{"formula": "θ-alumina", "sg": "C2/m, no. 12", "case": "V_Al-Ga_Al associate, charge -2, spin 1/2, on the Al site with 4 O at a mean 1.77 Å and the Al site with 4 O at a mean 1.77 Å, about C1 symmetry, nucleus: O with 2 Al at 1.89 to 1.90 Å, with the most spin", "xc": "HSE", "PAW-sphere p spin population of the atom [electrons]": 0.712}
{"formula": "monoclinic HfO2", "sg": "P21/c", "case": "S on O's site next to Ti on Hf's site, charge +1, spin 1/2, on the O site with 3 Hf at a mean 2.08 Å, about C1 symmetry, nucleus: O with 4 Hf at 2.15 to 2.26 Å, 2.89 Å from the atom with the most spin", "xc": "HSE", "remark": "this charge is never the stable one", "PAW-sphere p spin population of the atom [electrons]": 0.028}
{"formula": "monoclinic ZrO2", "sg": "P21/c", "case": "Ge on Zr's site next to Nb on Zr's site, charge 0, spin 1/2, about C1 symmetry, nucleus: O with 1 Ge at 1.84 Å and 2 Zr at 2.07 to 2.17 Å, 1.84 Å from the atom with the most spin", "xc": "HSE", "remark": "this charge is never the stable one", "PAW-sphere p spin population of the atom [electrons]": 0.066}
{"formula": "wurtzite AlN", "sg": "P63mc", "case": "Ge on Al's site next to Ge on Al's site, charge +1, spin 1/2, about Cs symmetry, nucleus: N with 3 Al at 1.87 to 1.91 Å and 1 Ge at 1.96 Å, 1.96 Å from the atom with the most spin", "xc": "HSE", "remark": "this charge is never the stable one", "PAW-sphere p spin population of the atom [electrons]": 0.077}